First-principles data

Hf2SiGeO8 (#44) by r2SCAN meta-GGA => hole mass (harmonic mean over directions) 1.702 m_e